(010) ordered Sc0.5In0.5N surface in C2/m, no. 12, 8.2 Å slab by DFT-LDA (remark: doubtful: it includes the strain energy of another functional's geometry) → surface energy 2.41 J/m²